Computed values

SiCl$_{4}$ at Si-terminated WSi$_{2}$(112) (tetragonal polymorph) precovered by 4.8 CH$_{3}$ per nm², 1.24 nm² cell; rev-vdW-DF2; Cl-Si bond length within the adsorbate: 2.04 Å
Si$_{2}$Cl$_{6}$/CoSi$_{2}$(111) (Si-terminated) with 2.7 EtCp/nm² preadsorbed, 1.49 nm² cell; rev-vdW-DF2; Cl-Si bond length within the adsorbate: 2.05 Å; Si-Si bond length within the adsorbate: 2.35 Å